Formula & Symmetry & System & Theory & Remark & Result \\
\hline
polar orthorhombic (Pca21) HfO$_2$ with Mg on 3.12% of the cation sites and compensating vacancies on 1.56% of the O sites & - & (111) film at +2% biaxial strain, one quasi-random Hf31MgO63 cell, lowest unconstrained path found for polarization reversal in 32 formula units & HSE06 on r2SCAN+rVV10 geometries & not checked against measurements; the path passes a structure below both polar states & polarization switching barrier 33.5 meV per formula unit \\
amorphous InGaZnO4 (cooled at 270 K/ps) & - & O atom (bonded to 1 In and 3 Zn; 3.93 Å from the defect) at interstitial H (charge -1; as a hydroxyl; nearest metals Ga at 2.3 Å, Ga at 2.3 Å, Zn at 2.4 Å, Zn at 2.5 Å and In at 3.2 Å) & r2SCAN meta-GGA & such values missed their lab check; a learned potential made the glass; metals trap two of the electrons, and in HSE06 such forms are almost never as stable as charge +1; includes a lasting rearrangement of the glass & ¹⁷O quadrupolar coupling constant C_Q 2.64 MHz; electric-field-gradient (EFG) asymmetry η 0.47 \\
body-centered cubic Mo & - & ($\mathrm{V_{Mo}}$–$\mathrm{Au_{Mo}}$) defect complex, in the lowest form on its migration path & RPBE & the same calculation in PBEsol missed its lab check & minimum principal component of the elastic dipole tensor (positive = expansive) -9.6 eV; second-largest principal component of the elastic dipole tensor (positive if the defect expands the lattice) -5.7 eV; maximum eigenvalue of the elastic dipole tensor P$_{ij}$ (positive = expansive) -5.7 eV \\
amorphous SiO$_2$ surface with an OH density of 4.1 nm⁻² & - & reaction OH* + BuPO3H2 → O2P(OH)Bu* + H2O (BuPO3H2 = butylphosphonic acid), 1.45 nm² cell & rev-vdW-DF2//r2SCAN+rVV10 & r2SCAN+rVV10 missed its lab check on barriers; one patch of a glass that a learned potential made; the slab has a lower form & energy barrier with respect to the adsorbed state 1.00 eV; ΔE$_{TS}$ (vs. separated reactants) -0.52 eV \\
Ru(0001)-(2×2)-O (0.25 ML, hcp sites) & - & reaction Ru(tmm)(CO)3 → Ru(tmm)(CO)2* + CO* (Ru(tmm)(CO)3 = tricarbonyl(trimethylenemethane)ruthenium), 1.01 nm² cell & rev-vdW-DF2//r2SCAN+rVV10 & not checked against measurements & ΔE$_r$ for forming the adsorbed products from the non-interacting reactants -2.88 eV \\
Y$_2$Rh$_3$Ge & R-3m, no. 166 & (10-11) top surface, current along [01-1-1], single crystal with fully diffuse surfaces & r2SCAN + a Boltzmann size-effect model & not checked against measurements; its bulk resistivity comes from a calculation that missed its lab check & ρ(295 K) of a square wire, w = h = 5 nm 51.0 μΩ·cm; ρ(295 K) of a square wire, w = h = 10 nm 38.4 μΩ·cm; ρ(295 K) of a square wire, w = h = 20 nm 31.9 μΩ·cm \\
gas-phase reaction e + GeClBr → GeCl + Br⁺ + 2e & - & - & PBE0-D3(BJ)//ωB97X-D3(BJ) & not checked against measurements & 0 K thermochemical threshold energy 15.25 eV \\
cubic diamond (C) & - & $\mathrm{Sb_{C}}$, in its lowest form at each charge & HSE06 hybrid DFT & - & charge-state +1 relaxation volume, Fermi level pinned to the valence band edge 16.6 Å^3; relaxation volume ΔV$_{rel}$ of the +1 charge state, Fermi energy at the conduction band edge 17.5 Å^3; sensitivity of the defect formation energy to biaxial tensile strain in the (001) plane, charge state +1, electron chemical potential at the VBM -860 meV/%; ∂E$_{form}$/∂ε for [110] uniaxial loading with free lateral relaxation, tensile strain positive, charge +1, Fermi energy at the VBM -426 meV/% \\
Ir(111) surface with a 1/4 ML (2×2) oxygen overlayer in fcc hollow sites & - & C atom (bonded to H and 2 C, and to O of the surface) of intact adsorbed aniline, coverage 0.98 per nm² & PBEsol ΔSCF on r2SCAN+rVV10 geometries & its lab check passed, but had no case like this; a bond of the surface opens & C 1s binding energy (referenced to the Fermi level, calibrated to one measured line) 285.71 eV \\
4H-SiC & P6$_3$mc, no. 186 & $\mathrm{Cu_{Si}}$, 4H polytype, charge -2, spin 1/2, on the hexagonal site of Si, about Cs symmetry, nucleus: Si with 4 C at 1.82 to 1.90 Å, 3.08 Å from the atom with the most spin, mean of 4 alike & r2SCAN on HSE06 geometries & - & Voronoi spin population of the atom 0.001 electrons \\
the gas-phase dissociation SnClI3⁻ → SnI3 + Cl⁻ & - & - & ωB97M-V//ωB97X-D3(BJ) & not checked against measurements & 0 K dissociation energy 2.55 eV \\
dissociation step *Al(CH3)Cl2 → *AlCl2 + *CH3 on the (110) facet of IrAl terminated by both Al and Ir & - & - & RPBE//rev-vdW-DF2 & this method puts whole depositions too far uphill & energy change of the surface reaction, each species adsorbed on its own -0.25 eV \\
bond-breaking step that turns adsorbed H$_2$O into adsorbed OH plus hydrogen adatom on N/Ti-terminated TiN(100) & - & - & harmonic transition-state theory on r2SCAN+rVV10//rev-vdW-DF2 & the same calculation in rev-vdW-DF2 missed its lab check on barriers & log₁₀ of the forward rate constant k$_f$ (s⁻¹) at 200 °C 9.1; log₁₀ of the forward rate constant k$_f$ (s⁻¹) at 300 °C 9.6; log₁₀ of the forward rate constant k$_f$ (s⁻¹) at 400 °C 9.9; log10 of the reverse rate constant in s⁻¹ at 300 °C, per site at unit coverages 5.6; log₁₀ of the surface reaction probability per collision from the gas phase at 300 °C -0.3 \\
an O vacancy in a stack of amorphous Ta2O5 between TiN(001) electrodes with 5.2 more O per nm² & - & 4.4 Å from the electrode's outer plane at interface 1, in the amorphous Ta2O5, at a site bonded to 2 Ta, 8.6×10¹³ per cm² & r2SCAN meta-GGA & one site in one model; includes another atom's leaving its site & change in the electrode's Bader electron count caused by the defect 0.81; minimum Ta-Ta distance across the vacant site 5.78 Å \\
aqueous cleavage of the Zn-O bond of Zn(OH)(H2O)2-OSn(OH)3 (a cluster model of an oxide of In, Ga, Zn or Sn, such as IGZO or ITO) by oxalic acid & - & 3 further explicit waters, etchant at 1 mol/L, a path on which the metal first binds the new group & PBE0-D3(BJ)/SMD//B3LYP-D4 & this method missed its lab check; the vibrations don't confirm a saddle; the metal has fewer neighbors than in many solids, so may react far more easily than its film; the metal may hold too few waters; ωB97M-V's barriers on metals are below measured ones; forms with a further bridge, which can be much lower, were left out & Gibbs free energy barrier at 25 °C (largest rise from the reactants or any preceding minimum) 32.7 kJ/mol; log10 of the reaction rate per bond in 1/s from the Eyring equation at 25 °C with 1 M etchant 7.1 \\
isolated neutral Tc–Ba diatomic system & - & lowest electronic state found, the interaction energy over the bare nuclei's repulsion & scalar-relativistic r2SCAN & not checked against measurements & screening function χ at an internuclear separation of 0.35 Å 0.0901; screening function χ at an internuclear separation of 0.4 Å 0.0711; screening function χ at an internuclear separation of 0.45 Å 0.0577; screening function χ at an internuclear separation of 0.5 Å 0.0475; screening function χ at an internuclear separation of 0.6 Å 0.0324; screening function χ at an internuclear separation of 0.7 Å 0.0218 \\
additional Ga atom in organosilicate glass (SiCOH) containing one CH3 group for every three Si & - & Fermi level at mid-gap & r2SCAN meta-GGA & not checked against measurements; the glass is a bond-switching model & equilibrium charge state 1 e \\
Al & Fm-3m, no. 225 & diffusion of Al-site Ge via Al vacancies, path: the lowest for long-range travel & DFT (PBEsol) & this method missed its lab check & migration volume (positive if pressure raises the barrier) 3.3 Å^3; rate of change of the diffusion barrier with equibiaxial tensile strain in the (111) plane, lowest value over orientations -25 meV/%; highest slope of migration energy vs. tensile biaxial strain in the (111) plane among hop orientations -7 meV/%; (∂E$_m$/∂ε)_min over orientations, uniaxial stress along [100], tension positive -39 meV/%; largest (most positive) strain coefficient of the migration energy among orientations, under uniaxial tension along [100] 12 meV/% \\
TiN(001)/m-HfO$_2$(010)/TiN(001) (+3.7 O/nm²) & - & added N atom (bonded to 2 Ti at 1.87 to 1.94 Å and 1 Hf at 1.99 Å; 1.7 Å into the monoclinic HfO2(010) from the electrode's outer plane) at interstitial N (1.7 Å into the monoclinic HfO2(010) from the electrode's outer plane) in a stack & PBEsol ΔSCF on r2SCAN geometries & atoms' shifts narrowly missed their lab check; one small model of the interface; includes a wider rearrangement of the stack & N 1s binding energy relative to the Fermi level, calibrated to one measured line 395.60 eV; N 1s BE shift vs. the mean BE inside the defect-free electrode -1.78 eV; N 1s core-level shift in the initial-state approximation, relative to the average for atoms inside the electrode in the absence of the defect -1.86 eV; N 1s final-state shift vs. the mean peak position in the electrode interior in the absence of the defect 0.08 eV \\
Ru(acac)3 adsorbed on amorphous Al2O3 with 7.2 OH per nm² & - & coverage 0.45 per nm², intact & rev-vdW-DF2//r2SCAN+rVV10 & not checked against measurements; partly dissociated, with a bond stretched by over 18%; one small patch, and a learned potential made the glass; the surface is metastable, as it has a lower form; a bond of the surface opens & ΔE$_{ads}$ (negative means binding) -1.68 eV \\
Cl⁻ production by DEA to gas-phase SiHCl$_2$I with SiHClI as the neutral fragment & - & - & ωB97M-V//ωB97X-D3(BJ) & not checked against measurements & 0 K thermochemical threshold energy 1.07 eV \\
2H-MoTe$_2$ & P6$_3$/mmc, no. 194 & $\mathrm{Ru_{Mo}}$ & DD-RSH-CAM & - & free-to-bound emission linewidth at 300 K (electron capture in charge state +1) 0.17 eV \\
Al(acac)Cl* dissociation to AlCl* and acac* on Al/Ni-terminated NiAl(110) & - & acac: acetylacetonate & RPBE//rev-vdW-DF2 & this method puts whole depositions too far uphill & energy change of the surface reaction, each species adsorbed on its own 1.00 eV \\
W at the coincidence interface between Ru(0001) and β-Si$_3$N$_4$(0001) & - & one solute atom per 1.58 nm², matched at 25:3 surface cells, rotated by 30°, Si3N4 strained by 2.6% and 2.6% & RPBE & the same calculation in r2SCAN missed its lab check; an idealized interface, with no sites tried inside the Si3N4 & solute-induced change in the work of separation per solute atom in the Rice-Wang model, solute on the Ru side after fracture (negative = embrittling) 0.06 eV \\